Calculated properties

formula & functional & distance to the nearest O atom (at its lowest site) [Å] & height above the clean surface's outermost atom (at its lowest site) [Å] & Bader charge (at its lowest site) [e] & magnitude of its Hirshfeld spin moment (at its lowest site) [μB] \\
\hline
single In adatom on clean MgO(100) & r²SCAN+rVV10 & 2.39 & 2.48 & -0.04 & 0.65 \\